DFT results

## Ga-Zn-O in the amorphous phase (Ga:Zn at. ratio 5:1), O atom (bonded to 3 Ga; 3.19 Å from the defect) at an O vacancy (charge +2; the missing O was bonded to 3 Ga; nearest metals Ga at 1.9 Å, Ga at 2.6 Å, Ga at 2.8 Å, Ga at 3.0 Å and Ga at 3.0 Å)
HSE06 on r²SCAN geometries results
remark: such values missed their lab check; a learned potential made the glass; includes a lasting rearrangement of the glass
¹⁷O QCC (C_Q): 5.20 MHz

## Ga-Zn-O in the amorphous phase (Ga:Zn at. ratio 2:1), O atom (bonded to 2 Ga and 1 Zn at 1.88 to 2.03 Å), defect-free, quenched sample 3
LAK on r²SCAN geometries results
remark: such values missed their lab check; a learned potential made the glass
¹⁷O QCC (C_Q): 5.45 MHz

## In-Ga-O in the amorphous phase (In:Ga at. ratio 1:5), O atom (bonded to 3 Ga; 2.46 Å from the defect) at an O vacancy with two H 3.9 and 4.1 Å away (charge 0; as two H on metals; the missing O was bonded to 3 Ga; the metals nearest to the vacant site are Ga at 2.1 Å, Ga at 2.1 Å, Ga at 2.8 Å, Ga at 2.9 Å and Ga at 2.9 Å)
DFT-r2SCAN results
remark: such values missed their lab check; a learned potential made the glass; includes a lasting rearrangement of the glass
¹⁷O QCC (C_Q): 5.55 MHz
η_Q: 0.42

## In-Ga-O in the amorphous phase (In:Ga at. ratio 1:1), O atom (bonded to 1 In and 2 Ga at 1.83 to 2.08 Å), defect-free, quenched sample 6
LAK on r²SCAN geometries results
remark: such values missed their lab check; a learned potential made the glass
¹⁷O QCC (C_Q): 5.11 MHz

## amorphous In-Ga oxide (In:Ga = 3:1), O atom (bonded to 1 In and 2 Ga at 1.90 to 2.08 Å), defect-free, quenched sample 7
r²SCAN with semicore states results
remark: such values missed their lab check; a learned potential made the glass
¹⁷O QCC (C_Q): 5.05 MHz

## Ga-Zn-O in the amorphous phase (Ga:Zn at. ratio 1:5), O atom (bonded to 2 Ga and 1 Zn; 2.95 Å from the defect) at an O vacancy with one H 2.1 Å away (charge -1; as H on metal; the missing O was bonded to 1 Ga and 2 Zn; the metals nearest to the vacant site are Ga at 1.4 Å, Zn at 1.7 Å, Zn at 1.7 Å, Zn at 2.9 Å and Ga at 3.2 Å)
HSE06 on r²SCAN geometries results
remark: such values missed their lab check; a learned potential made the glass; metals trap two of the electrons, and in HSE06 such forms are almost never as stable as charge +1; the sign means little, as η is near 1
¹⁷O QCC (C_Q): 4.03 MHz

## amorphous indium gallium zinc oxide with an atomic ratio of In:Ga:Zn = 1:4:1, O atom (bonded to 1 In, 1 Ga and 1 Zn; 3.62 Å from the defect) at an O vacancy (charge 0; the missing O was bonded to 1 In, 1 Ga and 1 Zn; nearest metals Ga at 1.5 Å, In at 1.8 Å, Zn at 2.5 Å, Ga at 3.3 Å and Ga at 3.5 Å)
HSE06 on r²SCAN geometries results
remark: such values missed their lab check; a learned potential made the glass
¹⁷O QCC (C_Q): -4.78 MHz

## In-Ga-O in the amorphous phase (In:Ga at. ratio 1:2), O atom (bonded to 3 Ga; 3.91 Å from the defect) at interstitial H (charge -1; as a hydroxyl; nearest metals Ga at 2.3 Å, Ga at 2.5 Å, In at 2.5 Å, Ga at 2.9 Å and In at 3.0 Å)
DFT-r2SCAN results
remark: such values missed their lab check; a learned potential made the glass; metals trap two of the electrons, and in HSE06 such forms are almost never as stable as charge +1; includes a lasting rearrangement of the glass
¹⁷O QCC (C_Q): 5.84 MHz
η_Q: 0.18

## amorphous indium gallium zinc oxide with an atomic ratio of In:Ga:Zn = 1:3:6, O atom (bonded to 2 Ga and 1 Zn; 2.42 Å from the defect) at interstitial H (charge -1; as H on metal; nearest metals Zn at 1.7 Å, Ga at 1.9 Å, Ga at 2.8 Å, In at 2.8 Å and Zn at 2.9 Å)
LAK on r²SCAN geometries results
remark: such values missed their lab check; a learned potential made the glass; usually not the lowest form at this charge
¹⁷O QCC (C_Q): 3.59 MHz

## Ga-Zn-O in the amorphous phase (Ga:Zn at. ratio 1:1), O atom (bonded to 2 Ga and 2 Zn; 3.29 Å from the defect) at an O vacancy (charge 0; the missing O was bonded to 2 Ga and 1 Zn; nearest metals Ga at 1.4 Å, Zn at 1.8 Å, Ga at 2.0 Å, Zn at 3.1 Å and Zn at 3.2 Å)
LAK on r²SCAN geometries results
remark: such values missed their lab check; a learned potential made the glass
¹⁷O QCC (C_Q): 2.37 MHz

## amorphous indium gallium zinc oxide with an atomic ratio of In:Ga:Zn = 3:1:1, O atom (bonded to 2 In and 1 Zn; 3.15 Å from the defect) at an O vacancy holding one H (charge -1; as H on metal; the missing O was bonded to 2 In and 2 Zn; nearest metals Zn at 1.7 Å, In at 1.9 Å, Zn at 2.2 Å, In at 2.4 Å and Zn at 3.3 Å)
LAK on r²SCAN geometries results
remark: such values missed their lab check; a learned potential made the glass; it may ionize in a larger cell; metals trap two of the electrons, and in HSE06 such forms are almost never as stable as charge +1
¹⁷O QCC (C_Q): 4.35 MHz

## amorphous indium gallium zinc oxide with an atomic ratio of In:Ga:Zn = 2:3:1, O atom (bonded to 3 In and 1 Ga; 2.73 Å from the defect) at interstitial H (charge +1; as a hydroxyl; nearest metals In at 2.5 Å, In at 2.6 Å, In at 2.8 Å, In at 2.9 Å and Ga at 3.1 Å)
LAK on r²SCAN geometries results
remark: such values missed their lab check; a learned potential made the glass
¹⁷O QCC (C_Q): 2.62 MHz

## In-Zn-O in the amorphous phase (In:Zn at. ratio 2:1), O atom (bonded to 3 In and 1 Zn; 3.25 Å from the defect) at interstitial H (charge -1; as a hydroxyl; nearest metals Zn at 2.3 Å, Zn at 2.4 Å, Zn at 2.7 Å, In at 2.7 Å and In at 3.0 Å)
LAK on r²SCAN geometries results
remark: such values missed their lab check; a learned potential made the glass; it may ionize in a larger cell; metals trap two of the electrons, and in HSE06 such forms are almost never as stable as charge +1; the sign means little, as η is near 1
¹⁷O QCC (C_Q): 1.90 MHz

## amorphous indium gallium zinc oxide with an atomic ratio of In:Ga:Zn = 2:1:3, O atom (bonded to 2 In and 2 Zn; 3.04 Å from the defect) at an O vacancy (charge +2; the missing O was bonded to 1 Ga and 3 Zn; nearest metals Zn at 2.2 Å, Ga at 2.2 Å, Zn at 2.2 Å, Zn at 2.6 Å and Ga at 3.2 Å)
HSE06 on r²SCAN geometries results
remark: such values missed their lab check; a learned potential made the glass; includes a lasting rearrangement of the glass
¹⁷O QCC (C_Q): 2.88 MHz

## In-Zn-O in the amorphous phase (In:Zn at. ratio 1:2), O atom (bonded to 2 In and 2 Zn; 3.96 Å from the defect) at an O vacancy holding one H (charge +1; as H on metal; the missing O was bonded to 5 Zn; nearest metals Zn at 1.9 Å, Zn at 2.0 Å, Zn at 2.1 Å, Zn at 2.4 Å and Zn at 2.5 Å)
DFT-r2SCAN results
remark: such values missed their lab check; a learned potential made the glass
¹⁷O QCC (C_Q): 3.17 MHz
η_Q: 0.44

## In-Ga-O in the amorphous phase (In:Ga at. ratio 2:1), O atom (bonded to 2 In and 1 Ga; 2.84 Å from the defect) at interstitial H (charge +1; as a hydroxyl; nearest metals In at 2.3 Å, Ga at 2.4 Å, Ga at 2.7 Å, In at 3.0 Å and In at 3.2 Å)
LAK on r²SCAN geometries results
remark: such values missed their lab check; a learned potential made the glass
¹⁷O QCC (C_Q): 5.30 MHz